DFT results

We ran TASK on r²SCAN+rVV10 geometries on 2H-MoTe2 (P63/mmc) with Hf on 4.17% of the Mo sites (5.4×10²⁰ cm⁻³) (bulk layered crystal, periodic array of neutral dopants, at the undoped r2SCAN+rVV10 lattice, site symmetry mm2, no spin-orbit coupling) (remark: not checked against measurements; another form is close in energy, and other methods may prefer it) and found that its shift on doping of the fourth-lowest level into which the valence band edge splits (minority spin) is 0.358 eV and its spectral weight of the fourth-lowest level into which the valence band edge splits (minority spin) is 32 %.